{"formula": "α-cristobalite SiO2(101) (4.9 F/nm²) with 0.6 HF/nm² added", "case": "recoil ejection of OH from the surface, COM kick to OH along the outward normal, 1 O-Si bond to slab, group's O at depth 0.61 Å from topmost atom, A_cell = 1.63 nm², T = 0 K", "xc": "DFT (r2SCAN)", "O–Si distance (bond to the surface, before recoil) [Å]": 1.61, "d_O–H (intragroup, before kick) [Å]": 0.96, "total Bader charge of the group before recoil [e]": -0.77, "net atomic charge from Bader analysis of the O atom about to be kicked [e]": -1.44, "mean Bader charge on the bonded Si neighbors before the kick [e]": 3.24}
{"formula": "adsorbed Ge monomer on clean TaN(100) (cubic, distorted)", "xc": "r2SCAN+rVV10", "remark": "this method missed its lab check on barriers; the slab's magnetism may be an artefact; a soft, vacancy-free slab, unlike the real crystal", "adatom migration barrier for hopping in the most favorable direction [eV]": 1.018}
{"formula": "the reaction Ni(CH2CHCH2)(Cp)* → Ni(cyclo[CCHCHCHCH])(CH2CHCH2)* + H* on Al/Ni-terminated NiAl(110) precovered with 22.4 Ni per nm²", "case": "0.94 nm² cell", "xc": "r2SCAN+rVV10//rev-vdW-DF2", "remark": "the same calculation in rev-vdW-DF2 missed its lab check on clean surfaces' barriers; the barrier may be too high, as the path starts above the reactants' lowest state; may include the slab's own magnetism; only an estimate, as no saddle converged; it binds differently on the clean surface", "change in transition-state energy from the clean surface, with both energies relative to the gas [eV]": -2.51}
{"formula": "gas-phase DEA channel yielding GeCl3⁻ and the 2-propyl radical from Ge(iPr)Cl3", "xc": "CCSD(T)//ωB97X-D3(BJ)", "remark": "not checked against measurements", "0 K thermochemical limit for the reaction [eV]": -0.55}
{"formula": "non-crystalline Ga-Zn oxide of metal composition Ga:Zn = 1:2", "case": "Zn atom (bonded to 5 O at 1.95 to 2.12 Å), defect-free, melt-quenched sample 6", "xc": "HSE06 on r2SCAN geometries", "remark": "such values missed their lab check; a learned potential made the glass", "⁶⁷Zn quadrupole coupling C_Q (eQV_zz/h) [MHz]": -22.7}
{"formula": "missing Mo atom near the interface between an amorphous HfO2 overlayer and monolayer MoS2", "case": "3.0 Å into the 2D MoS2 monolayer from interface 1, 6 S nearest neighbours", "xc": "HSE06+D3(BJ)", "remark": "one site in one model; the carrier is trapped on other atoms nearby; this method missed its lab check", "one third of the trace of the 95Mo hyperfine tensor A, atom with the most spin, charge state -3 [MHz]": 28.5}
{"formula": "the reaction Si2H6* → SiH3SiH2* + H* on Si-terminated tetragonal WSi2(112) precovered with 4.8 CH3 per nm²", "case": "1.24 nm² cell", "xc": "rev-vdW-DF2", "Si-H bond length in the transition state (breaking bond) [Å]": 1.57, "abs(ν_imag) at the TS, rigid slab [cm^-1]": 39, "q_Bader(ads) at the TS [e]": -0.01, "E_ZPE(TS) − E_ZPE(IS) [eV]": -0.01}
{"formula": "carbon dangling bond (three silicon neighbors) with added fluorine near the interface between SiO2 and the (11-20) face of 4H-SiC", "case": "depth 0.9 Å in 4H-SiC, interface 2", "xc": "HISS", "remark": "one site in one model; shallow levels aren't counted; a lower structure may be missing; the passivant doesn't stay bonded at the defect; the defect moves or rebonds away from this site; its rebonding leaves an atom further out short of a bond; its depth differs with its charge", "favored charge state with the Fermi energy at the 4H-SiC VBM [e]": 0.00, "equilibrium defect charge with EF aligned to the bottom of the conduction band of 4H-SiC [e]": -2}